DFT results

r2SCAN+U shifted to the HSE06 gap run on ZnCoSi2O6 [C2/c] finished: refractive index n (λ → ∞) = 1.73, electronic dielectric constant = 2.99, real refractive index (589 nm) = 1.75, long-wavelength refractive-index anisotropy = 0.045, refractive-index anisotropy at 589 nm = 0.048, V-number = 55